crystal, system, theory, IAO-derived charge on the zinc atom [e], "intrinsic atomic orbital charge on the 2,2′-bipyridine ligand [e]", mean IAO partial charge on the H₂O ligands [e], max q_IAO(H) [e]
aqueous [Zn(C10H8N2)(H2O)4]²⁺, "octahedral, singlet, ligand bound by 2 ring N; ligand, in any protonation state: 2,2′-bipyridine", ωB97M-V/SMD//B3LYP-D4 with no outer waters, 1.55, 0.19, 0.07, 0.433